Relaxed structures from a DFT study of Si at the Σ5 (001) twist grain boundary in bcc W

They can include metastable forms and reference structures, such as a clean host or a free molecule. Learned potentials proposed many of the starting structures, and made any amorphous part.

A slab (SiW164), relaxed in r2SCAN with the first 22 atoms held:
165
Lattice="10.0212 0 0 0 10.0212 0 0 0 38.53" pbc="T T F"
W 4.867 0.544 17.284
W 7.151 4.48 17.288
W 9.877 5.554 17.284
W 2.14 9.491 17.288
W 7.722 1.467 17.585
W 4.299 3.555 17.586
W 2.711 6.477 17.585
W 9.309 8.565 17.586
W 0.421 1.288 18.231
W 1.569 3.736 18.226
W 5.432 6.299 18.231
W 6.58 8.746 18.226
W 2.915 1.595 19.221
W 9.099 3.406 19.24
W 7.926 6.605 19.221
W 4.088 8.417 19.24
W 8.507 0.003 19.715
W 5.576 1.075 19.713
W 6.417 3.941 19.711
W 3.496 5.013 19.715
W 0.565 6.086 19.713
W 1.407 8.952 19.711
W 0.05 0.535 6.521
W 6.122 2.741 6.471
W 8.918 3.419 6.507
W 2.069 4.709 6.475
W 4.821 5.431 6.461
W 1.01 7.468 6.516
W 4.186 8.315 6.463
W 6.951 9.56 6.508
Si 2.975 1.499 6.623
W 5.021 0.49 7.867
W 7.998 1.491 7.897
W 0.97 2.528 7.898
W 3.991 3.506 7.923
W 7.029 4.539 7.942
W 10.015 5.532 7.896
W 2.999 6.539 7.95
W 6.035 7.514 7.92
W 9.006 8.536 7.866
W 1.998 9.484 7.886
W 0 0.493 9.503
W 2.993 1.502 9.489
W 6.01 2.517 9.502
W 9.009 3.508 9.524
W 1.98 4.522 9.509
W 5.013 5.513 9.531
W 8.036 6.526 9.505
W 0.99 7.526 9.524
W 4.03 8.53 9.518
W 7.016 9.522 9.532
W 5.003 0.504 11.074
W 8.009 1.509 11.08
W 1.001 2.51 11.08
W 4.006 3.507 11.085
W 7.014 4.521 11.097
W 10.005 5.516 11.092
W 3 6.52 11.091
W 6.017 7.526 11.093
W 9.016 8.519 11.083
W 2.002 9.529 11.078
W 0.001 0.504 12.654
W 2.999 1.51 12.664
W 6.005 2.51 12.654
W 9.018 3.51 12.682
W 2 4.518 12.657
W 5.01 5.512 12.663
W 8.01 6.523 12.683
W 0.999 7.522 12.663
W 4.01 8.524 12.679
W 7.008 9.533 12.667
W 4.977 0.501 14.242
W 8.013 1.521 14.245
W 0.998 2.51 14.239
W 4.004 3.502 14.244
W 7.04 4.521 14.249
W 9.989 5.511 14.248
W 3.002 6.532 14.248
W 6.008 7.521 14.244
W 9.016 8.514 14.245
W 2.03 9.533 14.245
W 9.984 0.461 15.766
W 6.008 2.511 15.752
W 2.031 4.561 15.765
W 4.973 5.469 15.77
W 0.998 7.523 15.756
W 7.042 9.573 15.769
W 2.899 1.615 15.907
W 9.117 3.403 15.914
W 7.91 6.629 15.913
W 4.106 8.414 15.913
W 0.501 1.059 21.128
W 1.478 3.963 21.132
W 5.512 6.069 21.128
W 6.489 8.973 21.132
W 7.531 2.018 21.209
W 4.466 3.001 21.21
W 2.521 7.029 21.209
W 9.477 8.012 21.21
W 3.493 0.005 21.283
W 8.504 5.015 21.283
W 2.486 2.007 22.739
W 9.511 3.012 22.738
W 7.496 7.018 22.739
W 4.5 8.023 22.738
W 8.505 0.003 22.78
W 5.516 1.005 22.791
W 6.48 4.017 22.788
W 3.494 5.014 22.78
W 0.506 6.016 22.791
W 1.47 9.027 22.788
W 0.485 1.015 24.342
W 1.491 4.008 24.343
W 5.495 6.025 24.342
W 6.502 9.019 24.343
W 3.494 0.005 24.374
W 7.505 2.008 24.356
W 4.492 3.014 24.358
W 8.505 5.015 24.374
W 2.494 7.018 24.356
W 9.502 8.024 24.358
W 8.5 0.008 25.937
W 5.503 1.004 25.941
W 2.488 2.01 25.922
W 9.507 3.011 25.927
W 6.499 4.014 25.934
W 3.489 5.018 25.937
W 0.492 6.015 25.941
W 7.498 7.021 25.922
W 4.497 8.022 25.927
W 1.488 9.024 25.934
W 0.471 1.016 27.503
W 7.496 2.008 27.499
W 4.494 3.011 27.52
W 1.496 4.02 27.499
W 8.518 5.009 27.513
W 5.481 6.027 27.503
W 2.485 7.018 27.499
W 9.504 8.022 27.52
W 6.506 9.03 27.499
W 3.508 10.02 27.513
W 8.489 -0.001 29.136
W 5.512 1.016 29.138
W 2.482 2.003 29.074
W 9.506 3.013 29.117
W 6.507 4.022 29.076
W 3.479 5.01 29.136
W 0.501 6.027 29.138
W 7.492 7.014 29.074
W 4.495 8.024 29.117
W 1.496 9.032 29.076
W 7.47 2.143 30.594
W 1.519 3.886 30.594
W 2.459 7.153 30.594
W 6.529 8.897 30.594
W 3.45 0.061 30.661
W 0.53 0.954 30.658
W 4.494 3.013 30.702
W 8.461 5.072 30.661
W 5.54 5.965 30.658
W 9.504 8.023 30.702
W 2.52 1.988 32.035
W 6.467 4.041 32.035
W 7.53 6.998 32.035
W 1.456 9.051 32.035
